First-principles data

## Mg2NdNi9 (space group R-3m, No. 166)
r²SCAN results
mean Bader basin volume V_Bader of Nd: 17.1 Å^3
mean Bader basin volume V_Bader of Mg: 5.8 Å^3
mean Bader basin volume V_Bader of Ni: 14.5 Å^3

## La2CuRuO6 (space group P-1)
r2SCAN+U results
mean Bader basin volume V_Bader of La: 17.8 Å^3
mean Bader basin volume V_Bader of Cu: 8.8 Å^3
mean Bader basin volume V_Bader of Ru: 10.3 Å^3
mean Bader basin volume V_Bader of O: 11.7 Å^3